Simulation summary

| crystal | space group | theory | cell volume per atom [Å³/atom] |
|---|---|---|---|
| Ce2H4S | R-3m | DFT-r2SCAN | 14.0 |
| SrAu2Zn | R-3m | DFT-r2SCAN | 23.4 |
| Sc2YSe | Cmcm, no. 63 | DFT-r2SCAN | 23.1 |
| BeRaCl4 | Pnna, no. 52 | r²SCAN+rVV10 | 27.3 |
| TiU3Na4N8 | C2, no. 5 | DFT-r2SCAN | 14.0 |
| Mg2CuBaSe4 | Cmcm, no. 63 | DFT-r2SCAN | 23.6 |
| Sn4Cs3Br12 | Im-3m, no. 229 | r²SCAN+rVV10 | 38.7 |
| W4Ta3Ti | Immm, no. 71 | DFT-r2SCAN | 16.6 |